Formula & Symmetry & System & Theory & Remark & Result \\
\hline
SiC & P63mc & V on Si's site at the Si core of the basal 30° Shockley partial, 4H polytype, Burgers vector 1/3⟨1-100⟩, line along ⟨11-20⟩, glide plane (0001), core structure: glide set, with its core atoms paired along the line, one defect per 12.3 Å of line & DFT (r2SCAN) & this method missed its lab check in Si & defect–dislocation interaction energy at defect charge q = 0, with attraction counted as positive 0.66 eV; defect–dislocation interaction energy at defect charge q = +1, with attraction counted as positive 0.48 eV; defect–dislocation interaction energy at defect charge q = -1, with attraction counted as positive 0.71 eV \\
Si & Fd-3m & Ti on Si's site at the 90° Shockley partial, Burgers vector 1/6⟨112⟩, line along ⟨110⟩, glide plane (111), core structure: glide set, with the double-period reconstruction, one defect per 15.4 Å of line & HSE06 on r2SCAN geometries & the same calculation in r2SCAN missed its lab check & defect–dislocation interaction energy at defect charge q = 0, with attraction counted as positive 1.00 eV; defect–dislocation interaction energy at defect charge q = -1, with attraction counted as positive 1.22 eV \\
cubic gallium monoarsenide (GaAs) & F$\bar{4}$3m, No. 216 & substitutional Mg on the Ga site at the Ga-core 30° Shockley partial, Burgers vector 1/6⟨112⟩, line along ⟨110⟩, glide plane (111), core structure: glide set, with its core atoms paired along the line, one defect per 16.0 Å of line & dielectric-dependent r2SCAN hybrid on r2SCAN geometries & the same calculation in r2SCAN missed its lab check in Si; includes the potential of a charged line, which depends on the cell & defect–dislocation interaction energy at defect charge q = -1, with attraction counted as positive 0.23 eV \\
cubic wolfram (W) & Im$\bar{3}$m, No. 229 & nickel replacing tungsten at the pure edge (1/2)⟨111⟩ dislocation, Burgers vector 1/2⟨111⟩, line along ⟨112⟩, glide plane (110), one defect per 7.7 Å of line & DFT-PBEsol & the same calculation in r2SCAN missed its lab check & segregation energy to the dislocation, sign chosen so that positive means attraction 1.81 eV \\
hexagonal gallium mononitride (GaN) & P6$_3$mc, No. 186 & Li interstitial at the a+c mixed threading dislocation core, Burgers vector 1/3⟨11-23⟩, line along [0001], glide plane (1-100), lowest core structure found, one defect per 10.4 Å of line & DFT (r2SCAN) & this method missed its lab check in Si; may not be converged with the cell's size; the clean core glided as it trapped holes & defect–dislocation interaction energy, attraction counted as positive, Fermi energy 0.5 eV above the valence band edge 1.60 eV; defect–dislocation interaction energy, attraction counted as positive, Fermi energy 1.99 eV above the valence band edge 2.52 eV \\
cubic germanium (Ge) & Fd$\bar{3}$m, No. 227 & Sn_Ge at a Lomer edge dislocation, Burgers vector 1/2⟨110⟩, line along ⟨110⟩, glide plane (001), core structure: 5/7 ring, one defect per 16.1 Å of line & DFT (r2SCAN) & this method missed its lab check in Si; the clean dislocation would itself be charged; the crystal between the cell's cores is strongly sheared & defect–dislocation interaction energy at defect charge q = 0, with attraction counted as positive 0.68 eV \\